δ-tripotassium hexafluoroaluminate was studied in GGA-PBEsol, where its computed bandgap energy equals 6.45 eV.

ordered Ba0.5Sr0.5Ge2 in #10 was studied in GGA-PBEsol, where its heat of formation equals -0.54 eV per atom.

the tin hafnium oxide Sn3HfO8 in #21 was studied in SevenNet-l3i5+D3(BJ) (machine-learned potential), where its heat of formation equals -2.13 eV per atom.

Within HSE, Pb4SnS3Se2 in #139 is found to have a computed direct gap Eg,dir of 0.504 eV and a median of the energy distribution of optical transitions of 3.058 eV.